Cu$_{5}$Be$_{5}$Zn$_{2}$ (space group P4mm) by DFT-r2SCAN -> volume 10.2 Å³/atom
LiNiSi (space group Pnma), (011) facet, without spin polarization by DFT-r2SCAN -> work function 2.64 eV
MnVF$_{4}$ (space group P2/m) by r2SCAN+U -> density 3.85 g/cm³, energy above competing phases 30 meV/atom
Sr$_{2}$NbO$_{4}$ (space group I4/mmm) by DFT-PBEsol (remark: the magnetic order is undecided) -> largest atomic moment 0.12 μB, magnetisation 0.00 T, size of the spin polarisation at Fermi level 0.00 %, lead of parallel spins over the best other order -1 meV per magnetic atom
ScTaO$_{4}$ (space group I$\bar{4}$m2), temperature: 300, mass of: Ta, mass: 121.8 by Boltzmann equation in r2SCAN, with Ta's mass set to 121.8 -> share of the lattice thermal conductivity that is tunnelling between modes at 300 K by the Boltzmann equation in r2SCAN, with one element's mass changed 2.47 %, share of the heat-carrying phonons' scattering that is by four-phonon collisions at 300 K by the Boltzmann equation in r2SCAN, with one element's mass changed 8.6 %, free path beyond which half of the heat is carried at 300 K by the Boltzmann equation in r2SCAN, with one element's mass changed 29.0 nm, lattice thermal conductivity along a at 300 K by the Boltzmann equation in r2SCAN, with one element's mass changed 16.29 W/(m K), lattice thermal conductivity along b at 300 K by the Boltzmann equation in r2SCAN, with one element's mass changed 16.29 W/(m K), lattice thermal conductivity along c at 300 K by the Boltzmann equation in r2SCAN, with one element's mass changed 5.14 W/(m K)
Mo$_{2}$Os$_{7}$C (space group P$\bar{6}$m2) by DFT-r2SCAN -> density 18.95 g/cm³, energy above competing phases 82 meV/atom, cohesive energy 7.55 eV/atom, states at Fermi level 0.56 per eV per atom
TiNi$_{11}$Be$_{8}$ (space group P4/mmm) by DFT-r2SCAN -> volume 9.2 Å³/atom
CoAl$_{5}$Te$_{3}$O$_{18}$ (space group P4$_{2}$nm), (103) facet, without spin polarization by DFT-r2SCAN -> surface energy 1.58 J/m2
Na$_{5}$Mn$_{2}$GaF$_{12}$ (space group P$\bar{1}$) by r2SCAN+U -> lowest optical vibration 64 cm⁻¹
Th3Sb4 (space group I-43d) by HSEsol -> net moment 0.00 μB/atom
ordered In$_{0.5}$Al$_{0.5}$Sb (space group Pna2$_{1}$) by r2SCAN+rVV10 -> lowest optical vibration at Γ 37 cm⁻¹, highest vibration at Γ, with the longitudinal shift 320 cm⁻¹, polar coupling factor 1/ε∞ − 1/ε0 0.0110
Ti$_{6}$CrFe$_{14}$AlSi$_{6}$ (space group R$\bar{3}$) by DFT-r2SCAN -> bulk modulus 248 GPa
Mn3Sb (space group I4/mmm) by r2SCAN+DMFT at 600 K with a fixed double counting -> resistivity's change with a tenth of the assumed scattering rate 0.00 %, paramagnet's power factor at 600 K by DMFT 0.0 μW/(cm K²), paramagnet's electronic thermal conductivity at 600 K by DMFT 6.6 W/(m K)
Ca$_{12}$N (space group P$\bar{3}$m1) by DFT-r2SCAN -> phonon-limited resistivity at 300 K 22.6 μΩ cm
PtSiS (space group P2$_{1}$3) by DFT-r2SCAN -> Debye mean of the sound speeds 3.61 km/s, highest sound speed in any direction 6.14 km/s, lowest sound speed in any direction 2.95 km/s, acoustic impedance of a polycrystal 49.4 MRayl, least lattice thermal conductivity at 300 K by Cahill's model 0.93 W/(m K)
weberite-type Y$_{3}$TaO$_{7}$ (space group C222$_{1}$) by Boltzmann equation in r2SCAN -> share of the lattice thermal conductivity that is tunnelling between modes at 300 K by the Boltzmann equation in r2SCAN 26.95 %, ratio of the best direction's lattice thermal conductivity to the worst's at 300 K by the Boltzmann equation in r2SCAN 1.49, lattice thermal conductivity in its worst direction at 300 K by the Boltzmann equation in r2SCAN 2.12 W/(m K), mean width of the phonons, as a share of their frequency, at 300 K by the Boltzmann equation in r2SCAN 4.24 %, mean lattice thermal conductivity at 300 K by the Boltzmann equation in r2SCAN 2.48 W/(m K)